Simulation summary

HfZrO4 (HZO) (space group Pc, No. 7), Cu(Hf), polar orthorhombic phase, Hf and Zr in alternate (001) planes, charge 0, spin 3/2, about C1 symmetry, nucleus: Cu with 6 O at 1.96 to 2.17 Å, part of the defect and with the most spin
functional: r2SCAN on HSE06 geometries
remark: a lower, rearranged state exists
net spin on the atom (in its Voronoi cell): 0.971 electrons

4H-silicon carbide, (O(i)–P(Si)) defect complex, 4H polytype, charge 0, spin 1/2, on the hexagonal site of Si, about Cs symmetry, nucleus: C with 1 P at 1.81 Å and 3 Si at 1.90 Å, 1.81 Å from the atom with the most spin, mean of 2 alike
functional: r2SCAN on HSE06 geometries
remark: this charge is never the stable one
net spin on the atom (in its Voronoi cell): 0.054 electrons

diamond cubic silicon (space group Fd-3m, No. 227), (Vac(Si)–Zn(Si)) defect complex, charge -1, spin 1/2, about Cs symmetry, nucleus: Si with 3 Si at 2.35 to 2.39 Å and 1 Zn at 2.73 Å, 5.51 Å from the atom with the most spin
functional: HSE06 hybrid DFT
net spin on the atom (in its Voronoi cell): 0.184 electrons
net s spin on the atom (in its PAW sphere): 0.027 electrons
net p spin on the atom (in its PAW sphere): 0.065 electrons
net d spin on the atom (in its PAW sphere): -0.001 electrons

α-quartz SiO2 (space group P3221), C on O's site next to Mg on Si's site, charge 0, spin 1, about C1 symmetry, nucleus: Si with 3 O at 1.62 Å and 1 C at 1.84 Å, 1.84 Å from the atom with the most spin
functional: PBEsol on HSE06 geometries
remark: the ground state is unsure
net spin on the atom (in its Voronoi cell): 0.100 electrons

beta-Si3N4 (space group P63/m), Ti on Si's site, charge -1, spin 1/2, about Cs symmetry, nucleus: Si with 4 N at 1.73 to 1.74 Å, 4.58 Å from the atom with the most spin
functional: r2SCAN on HSE06 geometries
net spin on the atom (in its Voronoi cell): 0.004 electrons

C (carbon) (space group Fd-3m, No. 227), Cl(C), charge +2, spin 1/2, about C3v symmetry, nucleus: C with 4 C at 1.48 to 1.55 Å, 1.48 Å from the atom with the most spin, mean of 3 alike
functional: r2SCAN on HSE06 geometries
net spin on the atom (in its Voronoi cell): -0.008 electrons

alpha-aluminum oxide, Zn(Al), charge +1, spin 1, about C3 symmetry, nucleus: Al with 6 O at 1.84 to 1.98 Å, 1.9 Å from the atom with the most spin, mean of 3 alike
functional: DD-PBE0 on HSE06 geometries
net spin on the atom (in its Voronoi cell): -0.003 electrons

monoclinic hafnia, Fe(i), charge 0, spin 1, about C1 symmetry, nucleus: Hf with 7 O at 2.10 to 2.24 Å and 1 Fe at 2.73 Å, 2.73 Å from the atom with the most spin
functional: DD-PBE0 on HSE06 geometries
net spin on the atom (in its Voronoi cell): -0.139 electrons

monoclinic zirconium dioxide, (Vac(O)–C(O)) defect complex, charge -1, spin 1/2, on the O site with 4 Zr at a mean 2.21 Å and the O site with 3 Zr at a mean 2.09 Å, about C1 symmetry, nucleus: Zr with 6 O at 2.04 to 2.28 Å, with the most spin
functional: PBEsol on HSE06 geometries
net spin on the atom (in its Voronoi cell): 0.303 electrons

zinc blende gallium phosphide, (Vac(P)–Vac(Ga)) defect complex, charge +1, spin 1/2, about Cs symmetry, nucleus: P with 4 Ga at 2.36 to 2.38 Å, 3.84 Å from the atom with the most spin
functional: DD-PBE0 on HSE06 geometries
net spin on the atom (in its Voronoi cell): 0.041 electrons

zinc-blende SiGe (space group F-43m), vacancy of Ge, an ordered alloy, charge -2, spin 1, about D2d symmetry, nucleus: Ge with 4 Si at 2.40 to 2.41 Å, 6.26 Å from the atom with the most spin, mean of 8 alike
functional: DD-PBE0 on HSE06 geometries
remark: a lower, rearranged state exists; the state is in doubt
net spin on the atom (in its Voronoi cell): 0.006 electrons

InGaZnO4 (IGZO) (space group P2/m, No. 10), Hg(Ga), Ga and Zn ordered in rows, charge 0, spin 1/2, about Cs symmetry, nucleus: Hg with 5 O at 2.09 to 2.21 Å, part of the defect, 2.18 Å from the atom with the most spin
functional: HSE06 hybrid DFT
net spin on the atom (in its Voronoi cell): 0.191 electrons
net s spin on the atom (in its PAW sphere): -0.028 electrons
net p spin on the atom (in its PAW sphere): -0.024 electrons
net d spin on the atom (in its PAW sphere): 0.228 electrons

sinoite (disilicon dinitride oxide), (H(i)–B(Si)) defect complex, charge -1, spin 1/2, about C1 symmetry, nucleus: Si with 1 O at 1.63 Å and 3 N at 1.72 to 1.73 Å, 2.84 Å from the atom with the most spin
functional: DD-PBE0 on HSE06 geometries
remark: this charge is never the stable one
net spin on the atom (in its Voronoi cell): -0.001 electrons

hexagonal lanthana, Vac(La), charge -2, spin 1/2, about Cs symmetry, nucleus: La with 7 O at 2.30 to 2.96 Å, 2.86 Å from the atom with the most spin, mean of 2 alike
functional: DD-PBE0 on HSE06 geometries
remark: this charge is never the stable one; the state is in doubt
net spin on the atom (in its Voronoi cell): -0.008 electrons

cubic gallium arsenide, Vac(Ga), charge 0, spin 3/2, about C3v symmetry, nucleus: Ga with 4 As at 2.45 to 2.46 Å, 6.19 Å from the atom with the most spin, mean of 3 alike
functional: PBEsol on HSE06 geometries
remark: not a gapped ground state in this method
net spin on the atom (in its Voronoi cell): 0.011 electrons

wurtzite ZnO (space group P63mc), vacancy of Zn, charge +1, spin 3/2, about C3v symmetry, nucleus: Zn with 4 O at 1.96 to 1.98 Å, 4.84 Å from the atom with the most spin, mean of 6 alike
functional: HSE06 hybrid DFT
net spin on the atom (in its Voronoi cell): 0.001 electrons
net d spin on the atom (in its PAW sphere): 0.001 electrons

tetragonal rutile tin dioxide, N(O), charge +1, spin 1, about Cs symmetry, nucleus: Sn with 5 O at 2.00 to 2.07 Å and 1 N at 2.16 Å, 2.16 Å from the atom with the most spin
functional: PBEsol on HSE06 geometries
remark: this charge is never the stable one
net spin on the atom (in its Voronoi cell): -0.004 electrons